{"compound": "GaAl2N3", "space_group": "P3m1, #156", "method": "DFT (r2SCAN)", "cell volume per atom [Å3/atom]": 10.7}